According to Boltzmann equation in PET-MAD, on a structure that the potential relaxed and DFT didn't, ordered BeSe₀.₅S₀.₅ in No. 115 (temperature: 300) has a coherence fraction κC/κL at 300 K (MLIP, BTE) of 0.11 %, a MLIP-BTE ratio of four-phonon to total scattering for heat-conducting modes at T = 300 K of 4.8 %, a phonon mean free path at 50% cumulative lattice thermal conductivity at 300 K (BTE, machine-learning potential) of 202.3 nm, an aa component of the lattice thermal conductivity tensor at 300 K (phonon Boltzmann equation, ML interatomic potential) of 90.62 W m⁻¹ K⁻¹, a BTE-calculated LTC along the b axis at 300 K using a machine-learning force field (MLFF) of 90.62 W m⁻¹ K⁻¹ and a lattice thermal conductivity κL in the c direction at 300 K from the phonon BTE with a machine learning interatomic potential of 68.43 W m⁻¹ K⁻¹. According to r²SCAN+rVV10, Cs₃NaAg₂Si₃Te₉ in No. 198 has a compression modulus of 12 GPa. At the HSE06+D3 level, Ga₃SeS₂ in No. 12 shows a computed minimum vertical gap between the valence and conduction bands of 2.46 eV, a ρ_calc of 4.47 g/cm^3 and a decomposition energy (negative if stable) of 31 meV/atom. At the r2SCAN meta-GGA level, LuHfPbC in P63mc shows an electrical resistivity at 300 K of 16.2 uOhm cm. At the r2SCAN meta-GGA level, V₇Fe₉Sb₈ (331) in No. 216 shows a surface energy γ of 1.48 J m⁻². At the r2SCAN meta-GGA level, Nb₃WO₅ in No. 38 shows a modulus of rigidity (G) of 122 GPa and a modulus of elasticity of 312 GPa. According to HSE06 hybrid DFT, β-PtO2 in Pnnm has a frequency of the highest-intensity Raman-active mode at the HSE06 level of 207 cm⁻¹, a HSE06 Raman efficiency of the most intense line above 50 cm⁻¹ of 1674.8 10⁻⁹ per cm and steradian, a sum of HSE06 scattering efficiencies of all Raman peaks above 50 cm⁻¹ excluding longitudinal optical phonons of 2448.9 10⁻⁹ per cm and steradian, an area of the dominant Raman line normalised to that of the whole spectrum, from the HSE06 hybrid functional of 68 % and an ω_max(Γ) in HSE06 without LO-TO splitting of 781 cm⁻¹. Experiment gives PtO2 (α, P-3m1) a highest zone-centre phonon of 560 cm⁻¹ (Eg, highest of Raman-active modes only, Raman scattering). According to r2SCAN meta-GGA, KNa₅AlAs₃ in No. 2 has a mean sound velocity (Debye average) of 2.69 km s⁻¹, a longitudinal sound velocity along the fastest direction of 4.86 km s⁻¹, a speed of the slowest acoustic mode in its slowest direction of 1.81 km s⁻¹, a Zac (polycrystalline) of 11.6 MRayl and a Cahill–Watson–Pohl κL,min at T = 300 K of 0.57 W m⁻¹ K⁻¹. According to r2SCAN meta-GGA, rhombohedral perovskite LaCuO₃ has a ρ_calc of 7.22 g/cm^3 and an electronic density of states at the Fermi level N(EF) of 0.26 per eV per atom. According to a photodiode's simulation (drift-diffusion from r²SCAN and HSE06, with an input set by hand), Hf3O3N2 in Cmcm (wavelength: 248, thickness: 2000, diameter: 50, bias: 3, gap: HSE06, bands: semilocal, shift: 0.26) (remark: with an input set by hand) has a photodiode 3 dB bandwidth of 3.52 GHz, a quantum efficiency under 248 nm illumination of 84 %, a bandwidth-efficiency product (BEP) of 2.97 GHz and a J_sat of 855.0 A/cm². At the HSE06 hybrid DFT level, Lu₃YO₆ in No. 146 shows a computed minimum vertical gap between the valence and conduction bands of 5.96 eV, a computed band gap including spin-orbit coupling of 5.93 eV, a ρ_calc of 8.48 g/cm^3 and a decomposition energy (negative if stable) of 49 meV/atom. At the r2SCAN meta-GGA level, BaLa₂MnTeS₄ in No. 140 shows a net spin moment of 0.00 μB/atom. According to r2SCAN meta-GGA, RbBaSnNbO₆ in No. 216 has a compression modulus of 171 GPa. At the r²SCAN+rVV10 level, ordered Ga₂Te₁.₅Se₁.₅ in No. 1 shows a modulus of rigidity (G) of 21 GPa and a modulus of elasticity of 51 GPa. According to r²SCAN+rVV10, TlGeTe₂ (100) in No. 14 has a surface energy γ of 0.25 J m⁻². At the DD-RSH-CAM with spin-orbit coupling level, wurtzite ZnO in No. 186 shows a computed E_gap of 3.92 eV. Experiment gives it a band gap of 3.2 eV (bulk).